Formula & Space group & Case & Functional & Remark & net magnetization [μB/atom] & expt. \\
\hline
Cr2NiAu & P4/mmm & +2.4% uniaxial strain along [110] & r²SCAN & - & 0.00 & - \\
Co₄PtRh₃ & No. 160 & external pressure of 5 GPa & r²SCAN & - & 1.22 & - \\
Co₇Au & No. 225 & in the unit cell of Co₇Cu & BEEF-vdW & - & 1.42 & - \\
Ti₄VSn₃ & No. 139 & - & PBEsol & - & 0.03 & - \\
NbRe₂Se₂Te₄ & No. 156 & - & optPBE-vdW & - & 0.12 & - \\
Ni₅Cu₇ & No. 156 & ε_biax = +2.4% in the (0001) plane & r²SCAN & doubtful: the run may have ended in a false, metastable or unconverged electronic or spin state & 0.19 & - \\
ZrNi2Cu & I4/mmm & on the lattice of ZrPd2Cu & r²SCAN & - & 0.00 & - \\
PdRu₆Sn₄ & No. 156 & - & vdW-DF2 & - & 0.23 & - \\
cubic Heusler Mn₃Ga & - & - & r²SCAN-L & - & 0.00 & Mn3Ga (cubic D0_3, Fm-3m): saturation moment per atom 0.133 μB (film, 300 K, on V-buffered MgO, possible atomic disorder) \\
EuCu₄P₃ & No. 123 & - & HSE06 & - & 0.86 & - \\
Co₄PtPd₂Ni₃ & No. 99 & external pressure of 20 GPa & v2-sregTM & - & 0.98 & - \\
Tl₂LiCrH₆ & No. 164 & - & CAM-B3LYP & - & 0.30 & - \\
TiNb₂Mn₃ & No. 123 & [001] axis strained uniaxially by +3.6% & vdW-DF & - & 0.04 & - \\
ZrNbCoSi2 & I-4m2 & - & WC & - & 0.32 & - \\
CMn2 & C2/m & spins parallel & HSE06 & - & 1.85 & - \\
Sr₂FeAsO₆ & No. 87 & ferromagnetic & PBEsol+SOC & - & 0.50 & - \\